Q: What does HSE give for rhombohedral intermetallic Ba₂PtCu (space group #160)?
A: The calculated Eg is 0.00 eV.

Task: estimate the HSE result for trigonal K₂NaTa₃O₉ (potassium sodium tantalum oxide) (space group #164) (under biaxial strain of -0.8% in the (0001) plane).
Answer: calculated Eg 3.58 eV

Task: estimate the r²SCAN result for rhombohedral Zr₃O (zirconium oxide) (space group #167) (uniaxially strained by +1.5% along [11-20]).
Answer: calculated Eg 0.00 eV

Q: What does MS1 give for Pt3Ni3Ge4 (space group Cm)?
A: The calculated Eg is 0.00 eV.